Simulation summary

| compound | space group | method | result |
|---|---|---|---|
| cubic Zr3NbN4 | Pm-3m | PET-OMAD-S (machine-learned potential) | K0 255 GPa |
| orthorhombic Mg2Cu2AsP | Imma | HSE06 | volume per atom 16 Å3/atom |
| CdZn4Te5 | R3m | vdW-DF-cx | volume per atom 29 Å3/atom |
| rhombohedral BaAgZnIn | R3m | TM | calculated Eg 0.0 eV |